Computed values

| formula | space group | method | remark | enthalpy of mixing ΔH_mix with respect to pure Im-3m molybdenum and Im-3m tungsten [meV atom⁻¹] |
|---|---|---|---|---|
| Mo3W | Fm-3m | RPBE | doubtful: it includes the strain energy of another functional's geometry | 6.286 |